With r²SCAN, we obtain for WC (tungsten monocarbide) (P-6m2, No. 187) (WC-type structure, in compression along [10-10], other stresses relaxed) (remark: past the first instability in r2SCAN) a true compressive stress at 16% compression of 109.5 GPa, a true compressive stress at 17% compression of 108.3 GPa and a true compressive stress at 18% compression of 99.5 GPa.